First-principles data

Compound, Symmetry, Case, Functional, Refractive index at 589 nm (for photon energies below the direct gap), Birefringence Δn at 589 nm for a photon energy below the direct gap
rhombohedral LiInHfBr₆, #146, "gap: HSE06, wavelength: 589, thickness: 500", "r2SCAN with independent particles and HSE06's gap, at 589 nm", 2.10, 0.128
tetragonal K₆BaS₄, #137, "gap: HSE06, wavelength: 589, thickness: 500", "r2SCAN with independent particles and HSE06's gap, at 589 nm", 1.84, 0.023
orthorhombic CsPb₂Ta₃O₁₀, #38, "gap: HSE06, wavelength: 589, thickness: 500", "r2SCAN with independent particles and HSE06's gap, at 589 nm", 2.18, 0.022
Li3LuF6, R3, "gap: HSE06, wavelength: 589, thickness: 500", "r2SCAN+rVV10 with independent particles and HSE06's gap, at 589 nm", 1.46, 0.010
Sr3Ca2SnS6, P1, "gap: HSE06, wavelength: 589, thickness: 500", "r2SCAN with independent particles and HSE06's gap, at 589 nm", 2.54, 0.259
monoclinic scandium carbodiimide, #12, "gap: own, wavelength: 589, thickness: 500", "r2SCAN with independent particles and r2SCAN's gap, at 589 nm", 2.30, 1.065
CsGaO2, I-42d, "gap: HSE06, wavelength: 589, thickness: 500", "r2SCAN with independent particles and HSE06's gap, at 589 nm", 1.81, 0.015
Cs2VOF5, I4mm, "gap: HSE06, wavelength: 589, thickness: 500", "PBEsol with independent particles and HSE06's gap, at 589 nm", 1.66, 0.130